DFT results

At the PBE+D3(BJ) level, silicon dioxide (SiO$_{2}$) (P6$_{2}$22, #180) ((10$\bar{1}$0) in-plane biaxial strain of +1.5%, no out-of-plane cell relaxation) (remark: doubtful) shows a hole effective mass (harmonic mean over directions) of 2.805 m_0. According to GGA-PBE, CdHgBe$_{3}$Se$_{5}$ (Imm2, #44) (uniaxial [100] strain of +2.4%) has a hole effective mass (harmonic mean over directions) of 0.288 m_0, a strain energy per atom of 2.985 meV per atom and an applied uniaxial stress (σ > 0 for tension) of 1.802 GPa. At the GGA-PBE level, Mg2Cd2Zn3Se7 (R3m) shows a hole effective mass (harmonic mean over directions) of 0.324 m_0. At the vdW-DF-C09 level, MgZn2O3 (P3m1) (+3% biaxial strain in the (0001) plane) shows a hole effective mass (harmonic mean over directions) of 0.834 m_0. According to GGA-PBEsol, RbBe$_{2}$BO$_{3}$F$_{2}$ (R32, #155) (uniaxial [0001] strain of -1%) has a hole effective mass (harmonic mean over directions) of 2.543 m_0, a strain energy per atom of 0.159 meV per atom and an applied uniaxial stress (σ > 0 for tension) of -0.321 GPa. According to GGA-PBE, Sc3In2AlN6 (C2/m) (+3% biaxial strain in the (001) plane) has a hole effective mass (harmonic mean over directions) of 0.600 m_0, a strain energy per atom of 24.30 meV per atom and a mean in-plane stress σ$_{∥}$ (positive = tensile) of 10.94 GPa. According to r²SCAN, CdZnSi2O6 (R3) (remark: doubtful) has a hole effective mass (harmonic mean over directions) of 2.141 m_0. According to optB88-vdW, Y$_{6}$ScInN$_{8}$ (P2/m, #10) ((001) plane strained biaxially by +1%) has a hole effective mass (harmonic mean over directions) of 0.439 m_0, a strain energy per atom of 3.251 meV per atom and a mean in-plane stress σ$_{∥}$ (positive = tensile) of 3.615 GPa. According to DFT-LDA, MgCd$_{2}$ZnO$_{4}$ (R3m, #160) (remark: doubtful: the gap is so narrow that the bands may be inverted) has a hole effective mass (harmonic mean over directions) of 0.186 m_0. According to r²SCAN, ordered AlP$_{0.4}$As$_{0.6}$ (Imm2, #44) has a hole effective mass (harmonic mean over directions) of 0.408 m_0. At the GGA-PBEsol level, ScNbO4 (P-4m2) shows a hole effective mass (harmonic mean over directions) of 1.263 m_0. According to DFT-LDA, Na3Cl2I (P-3m1) has a hole effective mass (harmonic mean over directions) of 0.662 m_0, a Hill shear modulus of 15.04 GPa, a Hill Young's modulus E$_{H}$ of 38.16 GPa, an elastic stiffness constant C$_{11}$ of 47.44 GPa and an elastic stiffness constant C$_{12}$ of 16.60 GPa. At the LDA+U level, LiBiV$_{4}$O$_{12}$ (P$\bar{1}$, #2) (at 10 GPa) (remark: doubtful) shows a hole effective mass (harmonic mean over directions) of 0.851 m_0. According to PBE+rVV10L, PbHgI4 (R-3m) has a hole effective mass (harmonic mean over directions) of 0.908 m_0. According to GGA-PBEsol, KBiO2 (R-3m) (at 7.5 GPa) (remark: doubtful) has a hole effective mass (harmonic mean over directions) of 2.037 m_0. At the optB88-vdW level, BaMg$_{2}$P$_{2}$ (P$\bar{3}$m1, #164) (remark: doubtful: the cell isn't fully relaxed) shows a hole effective mass (harmonic mean over directions) of 0.361 m_0. According to rSCAN, ordered W$_{0.5}$Mo$_{0.5}$O$_{3}$ (P4mm, #99) (remark: doubtful) has a hole effective mass (harmonic mean over directions) of 1.608 m_0. According to r²SCAN, CaMgNCl (I-4m2) (remark: doubtful) has a hole effective mass (harmonic mean over directions) of 3.004 m_0. At the GGA-PBEsol level, a nanosheet of PtZrS$_{4}$ shows a hole effective mass (harmonic mean over directions) of 1.130 m_0. At the BLYP level, TiO2 (Fm-3m) (on the lattice of ZrO2) shows a hole effective mass (harmonic mean over directions) of 0.566 m_0. Experimentally, unstrained TiO2 (anatase, I41/amd) has a hole mass of 0.8 m_e. At the TASK level, GeZr2SiO8 (Cmm2) shows a hole effective mass (harmonic mean over directions) of 2.010 m_0. At the GLLB-SC level, Ca$_{4}$P$_{2}$O (I4/mmm, #139) ((110) plane strained biaxially by +1.5%) shows a hole effective mass (harmonic mean over directions) of 0.526 m_0. According to GGA-PBEsol, NaLiCr$_{2}$F$_{8}$ (Immm, #71) ((100) in-plane biaxial strain of +2.4%, no out-of-plane cell relaxation) (remark: doubtful) has a hole effective mass (harmonic mean over directions) of 6.234 m_0. According to PBE+D4, MgGaAlO$_{4}$ (Imma, #74) (uniaxial [100] strain of -2.4%) (remark: doubtful) has a hole effective mass (harmonic mean over directions) of 1.815 m_0.